DFT results

compound, system, functional, remark, result
trifluoroacetylacetone (enol) adsorbed on α-cristobalite SiO2(101) with 2.4 OSiMe3 and 2.4 OH per nm², "coverage 0.61 per nm², intact", r²SCAN+rVV10, "distant slab atoms move, so it may depend on the cell's size; one of several forms of this termination; at best metastable, as a reacted form is lower in r2SCAN+rVV10", net Bader charge of the adsorbate 0.01 e; vacuum level shift ΔE_vac due to adsorption 0.10 eV
"NEt3 adsorbed on Ru(0001), with a full layer of H in fcc hollows", "coverage 0.99 per nm², intact", r²SCAN+rVV10, "at best metastable, as a reacted form is lower in r2SCAN+rVV10", net Bader charge of the adsorbate 0.06 e; ΔΦ_ads -0.71 eV